Task: estimate the r²SCAN result for cubic Zr2CuSe4 (Fd-3m).
Answer: plasma frequency 2.97 eV, rms Fermi velocity 4.16 ×10⁵ m/s and resistivity times mean free path 23.9 ×10⁻¹⁶ Ω m²

Q: What does r²SCAN + SOC give for triclinic H3OAsF6 (P-1)?
A: The valence spin splitting is 0.00 meV, the valence spin splitting coefficient α is 0.00 eV Å, the conduction spin splitting is 0.00 meV and the conduction spin splitting coefficient α is 0.00 eV Å.

Q: What does r²SCAN give for tetragonal WTi2P2 (P4/mbm)?
A: The states at the Fermi level per eV per atom of its element (Ti 3d) is 0.74, the states at the Fermi level per eV per atom of its element (W 5d) is 0.59 and the states at the Fermi level per eV per atom of its element (P 3p) is 0.096.

Q: What does r²SCAN+rVV10 give for cubic MgCs2GeBr6 (Fm-3m)?
A: The electron density of states mass is 0.86 m_e, the effective density of conduction states at 300 K is 2e+19 per cm³, the distance to the next conduction band is 1.68 eV, the hole mass is 1.3 m_e, the hole density of states mass is 5.8 m_e and the effective density of valence states at 300 K is 3.5e+20 per cm³.

Task: estimate the r²SCAN result for orthorhombic Dy2OS2 (Pnma).
Answer: elastic constant (C11) 126 GPa, elastic constant (C12) 43.7 GPa, elastic constant (C13) 55.4 GPa, elastic constant (C22) 179 GPa, elastic constant (C23) 55.6 GPa and elastic constant (C33) 177 GPa

Task: estimate the r²SCAN result for orthorhombic V3SrO9 (C222_1).
Answer: shear modulus 11.3 GPa, Young's modulus 29.9 GPa, Poisson ratio 0.33, density 2.89 g/cm³, hydrostatic bulk modulus 26.8 GPa and universal anisotropy index 2.9

Q: What does r²SCAN+rVV10 give for monoclinic BiLa4Sb2Te (P2/m)?
A: The absorption of a small sphere in water (400 to 700 nm) is 11 μm²/μm³ and the absorption of a small sphere in water (700 to 1350 nm) is 3.3 μm²/μm³.

Task: estimate the r²SCAN result for orthorhombic In2AuPd2 (Cmc2_1).
Answer: elastic constant (C11) 182 GPa, elastic constant (C12) 93.3 GPa, elastic constant (C13) 122 GPa, elastic constant (C22) 154 GPa, elastic constant (C23) 87.2 GPa and elastic constant (C33) 150 GPa

Q: What does r²SCAN shifted to the HSE06 gap give for monoclinic WDyO4Cl (C2/m)?
A: The refractive index at long wavelengths is 1.89, the electronic permittivity is 3.58, the refractive index at 589 nm is 1.93, the birefringence at long wavelengths is 0.098, the birefringence at 589 nm is 0.106 and the Abbe number is 36.

Q: What does r²SCAN give for tetragonal Zn2CaBa (P4/mmm)?
A: The interband ε2 (0.5 eV) is 73, the interband ε2 (0.75 eV) is 63, the interband ε2 (1 eV) is 21, the interband ε2 (1.25 eV) is 13, the interband ε2 (1.5 eV) is 9.7 and the interband ε2 (2 eV) is 10.

Task: estimate the r²SCAN+rVV10 result for orthorhombic SrK4P2S8 (Ibam).
Answer: formation energy -1.28 eV per atom

Q: What does r²SCAN give for cubic Mg4ScY (F-43m)?
A: The field gradient Vzz (Y) is 0.00 ×10²¹ V/m², the field gradient Vzz (Sc) is 0.00 ×10²¹ V/m², the field gradient Vzz (Mg) is 0.44 ×10²¹ V/m², the field gradient's asymmetry (Mg) is 0.00, the quadrupole coupling size (Mg) is 2.14 MHz and the highest NQR line (Mg) is 0.641 MHz.

Task: estimate the r²SCAN result for Nb10Si7 (P-31m).
Answer: states at the Fermi level per eV per atom of its element (Nb 4d) 0.80 and states at the Fermi level per eV per atom of its element (Si 3p) 0.11

Task: estimate the r²SCAN+rVV10 shifted to the HSE06 gap result for BaSrIn2Cl6 (R3).
Answer: refractive index at long wavelengths 1.92, electronic permittivity 3.67, refractive index at 589 nm 1.98, birefringence at long wavelengths 0.030, birefringence at 589 nm 0.046 and Abbe number 18

Q: What does r²SCAN give for monoclinic AlGa5Ag6 (C2/m)?
A: The states at the Fermi level per eV per atom of its element (Ag 4d) is 0.062, the states at the Fermi level per eV per atom of its element (Ga 4s) is 0.11, the states at the Fermi level per eV per atom of its element (Ga 4p) is 0.34 and the states at the Fermi level per eV per atom of its element (Al 3p) is 0.33.

Q: What does r²SCAN give for trigonal Pd2LaBaP2 (P-3m1)?
A: The bulk modulus is 88 GPa.

Task: estimate the r²SCAN result for trigonal MoTaC (P3m1).
Answer: permittivity at 633 nm (ε1) 1.5 and permittivity at 633 nm (ε2) 23

Task: estimate the r²SCAN result for orthorhombic NbTi5 (Cmmm).
Answer: field gradient Vzz (Nb) 2.67 ×10²¹ V/m², field gradient's asymmetry (Nb) 0.78, quadrupole coupling size (Nb) 20.7 MHz and highest NQR line (Nb) 3.27 MHz

Task: estimate the r²SCAN+U result for cubic NiCeF6 (Fm-3m).
Answer: site moments (Ce) 0.07 μB and site moments (Ni) 1.74 μB

Q: What does r²SCAN give for tetragonal NiCo3La2P4 (P-4m2)?
A: The states at the Fermi level per eV per atom of its element (La 5d) is 0.36, the states at the Fermi level per eV per atom of its element (La 4f) is 0.082, the states at the Fermi level per eV per atom of its element (Co 3d) is 0.54, the states at the Fermi level per eV per atom of its element (Ni 3d) is 0.33 and the states at the Fermi level per eV per atom of its element (P 3p) is 0.21.

Task: estimate the r²SCAN result for tetragonal Zn4Au8Sr (I4/mmm).
Answer: mean Bader basin volume (Sr) 16.9 Å³, mean Bader basin volume (Au) 20.8 Å³ and mean Bader basin volume (Zn) 11.9 Å³

Q: What does r²SCAN give for orthorhombic BiTeO3F (Pca2_1)?
A: The elastic constant (C11) is 96.3 GPa, the elastic constant (C12) is 39.2 GPa, the elastic constant (C13) is 38.9 GPa, the elastic constant (C22) is 125 GPa, the elastic constant (C23) is 24.9 GPa and the elastic constant (C33) is 113 GPa.

Task: estimate the r²SCAN+U result for rhombohedral MoGaF6 (R-3).
Answer: gap slope with pressure 109 meV/GPa, calculated gap slope with log volume -3.35 eV, calculated least direct gap slope with log volume -3.35 eV, log moment slope with log volume 0.00 and hydrostatic bulk modulus 30.7 GPa

Q: What does r²SCAN give for tetragonal ReNb3Ta4 (P4/mmm)?
A: The field gradient Vzz (Re) is -12.6 ×10²¹ V/m², the field gradient's asymmetry (Re) is 0.00, the quadrupole coupling size (Re) is 590 MHz and the highest NQR line (Re) is 177 MHz.

Task: estimate the r²SCAN result for tetragonal Pt2CeGe2 (P4/nmm).
Answer: calculated band gap with spin-orbit coupling 0.00 eV

Task: estimate the r²SCAN result for tetragonal Zn3Pd12Co (P4/mmm).
Answer: formation energy -0.24 eV per atom

Q: What does r²SCAN give for orthorhombic In2Ba3GeSi (Imm2)?
A: The mean Bader charge (Ba) is 1.20 e, the mean Bader charge (In) is -0.44 e, the mean Bader charge (Ge) is -1.36 e and the mean Bader charge (Si) is -1.35 e.

Q: What does r²SCAN give for Cs3HS2O8 (C2/m)?
A: The nearest neighbours (H–O) is 1.21 Å, the nearest neighbours (S–O) is 1.46 Å and the nearest neighbours (Cs–O) is 3.11 Å.

Task: estimate the r²SCAN+rVV10 result for monoclinic ScCsGeS4 (P2_1/m).
Answer: calculated band gap 1.98 eV

Task: estimate the r²SCAN result for monoclinic SnIr2Sr2 (C2/c).
Answer: elastic constant (C46) 1.4 GPa

Task: estimate the r²SCAN result for orthorhombic Au3Eu (Cmcm).
Answer: volume 22.0 Å³ per atom

Task: estimate the r²SCAN result for tetragonal CuPt3Ca2Ge4 (P-4m2).
Answer: interband ε2 (0.5 eV) 83, interband ε2 (0.75 eV) 50, interband ε2 (1 eV) 34, interband ε2 (1.25 eV) 21, interband ε2 (1.5 eV) 19 and interband ε2 (2 eV) 12